According to MACE-MPA-0 (machine-learned potential), Fe2MnPtB4 (space group Pm) (remark: without LO-TO splitting) has a maximum zone-center phonon frequency (no LO-TO splitting) of 617 cm⁻¹.